Simulation summary

Q: What does DFT-HSE06 give for Zn on Si's site next to a vacancy of Si in diamond cubic Si (Fd-3m) (charge -1, spin 1/2, about Cs symmetry, nucleus: Si with 4 Si at 2.35 to 2.36 Å, 8.74 Å from the atom with the most spin, mean of 2 alike)?
A: The N↑ − N↓ in the atom's Voronoi cell is 0.019 electrons, the s-orbital spin population in the atom's PAW sphere is 0.001 electrons and the site-projected net spin of p character (PAW sphere) is 0.008 electrons.

Q: What does r2SCAN on HSE06 geometries give for interstitial C next to interstitial N in 4H-SiC (P63mc) (4H polytype, charge 0, spin 1/2, about C1 symmetry, nucleus: N with 1 C at 1.43 Å and 2 Si at 1.65 to 1.72 Å, part of the defect, 2.22 Å from the atom with the most spin) (remark: this charge is never the stable one)?
A: The N↑ − N↓ in the atom's Voronoi cell is 0.011 electrons.

Q: What does r2SCAN on HSE06 geometries give for a Zn_Si center in beta-trisilicon tetranitride (P63/m, #176) (charge 0, spin 1, about Cs symmetry, nucleus: Si with 4 N at 1.72 to 1.75 Å, 1.75 Å from the atom with the most spin, mean of 2 alike)?
A: The N↑ − N↓ in the atom's Voronoi cell is 0.001 electrons.

Q: What does DFT-HSE06 give for a vacancy of O in HfO2 (Pca21) (charge +1, spin 1/2, on the O site with 3 Hf at a mean 2.10 Å, about C1 symmetry, nucleus: Hf with 6 O at 2.01 to 2.22 Å, 3.95 Å from the atom with the most spin) (remark: the electron may be partly the host's own)?
A: The N↑ − N↓ in the atom's Voronoi cell is 0.148 electrons, the s-orbital spin population in the atom's PAW sphere is 0.002 electrons, the site-projected net spin of p character (PAW sphere) is 0.005 electrons and the atomic d spin population ρ_d (PAW sphere) is 0.048 electrons.